Calculated properties

At the HSE06 ΔSCF on r²SCAN+rVV10 geometries level, an O atom (bonded to 2 H, and to Zn of the surface; donating an H bond to O) of intact adsorbed H2O on bare a-InGaZnO4 (coverage 0.86 per nm²) (remark: not checked against measurements; one small patch, and a learned potential made the glass; at best metastable, as a reacted form is lower) shows an O 1s chemical shift referenced to the oxygen atom bonded to 2 H in the free H2O molecule of -0.26 eV.